Formula & Space group & Case & Functional & Result \\
\hline
PbCl2 & P21/m & +1.5% biaxial strain in the (100) plane & vdW-DF2 & wavenumber of the lowest-lying optical phonon at the Brillouin zone centre (negative if imaginary) 37.83 cm-1 \\
IrCu2 & P-3m1 & - & BEEF-vdW & wavenumber of the lowest-lying optical phonon at the Brillouin zone centre (negative if imaginary) 84.00 cm-1 \\
AgBa2TlI6 & #146 & - & PBEsol & wavenumber of the lowest-lying optical phonon at the Brillouin zone centre (negative if imaginary) 26.77 cm-1; relative permittivity εr (electronic contribution, averaged over directions) 4.567; orientationally averaged refractive index in the long-wavelength limit 2.137; ne − no 0.002 \\
CdI2-type HfSe2 & - & -0.8% axial strain in the [1-100] direction & rev-vdW-DF2 & wavenumber of the lowest-lying optical phonon at the Brillouin zone centre (negative if imaginary) 97.11 cm-1 \\